{"formula": "gaseous WF6(NHMe2)", "case": "name: (dimethylamine)hexafluorotungsten", "xc": "r2SCAN-D4//ωB97X-D3(BJ)", "remark": "not checked against measurements", "first vertical ionization energy [eV]": 11.28, "AIE (cation is a loosely bound fragment complex) [eV]": 8.34, "EA_v [eV]": 1.18, "EA_ad (anion is a loosely bound fragment complex) [eV]": 2.24, "vertical photodetachment energy of the anion (loosely associated fragments) [eV]": 3.22}
{"formula": "gaseous InMe(NHMe)", "case": "name: methyl(methylamido)indium", "xc": "PBE0-D3(BJ)//ωB97X-D3(BJ)", "remark": "not checked against measurements", "first vertical ionization energy [eV]": 7.25, "IP_ad [eV]": 6.13, "EA_v [eV]": 0.99, "adiabatic electron affinity Eea [eV]": 1.44, "first VDE of the corresponding monoanion [eV]": 1.66}
{"formula": "gaseous SbH2(NMe2)", "case": "name: (dimethylamido)dihydridoantimony", "xc": "B2GP-PLYP-D3(BJ)//ωB97X-D3(BJ)", "remark": "not checked against measurements", "first vertical ionization energy [eV]": 8.30, "IP_ad [eV]": 7.56}
{"formula": "gaseous BCl(NEt2)", "case": "name: chloro(diethylamido)boron", "xc": "r2SCAN-D4//ωB97X-D3(BJ)", "remark": "not checked against measurements", "first vertical ionization energy [eV]": 7.82, "IP_ad [eV]": 6.22, "EA_v [eV]": -0.08, "adiabatic electron affinity Eea [eV]": 0.36, "first VDE of the corresponding monoanion [eV]": 0.91}